## TaLiO3 (Pnma), H at an interstitial site
DD-RSH-CAM results
transition level above valence band (+1/-1): 4.69 eV
transition level below conduction band (+1/-1): 0.74 eV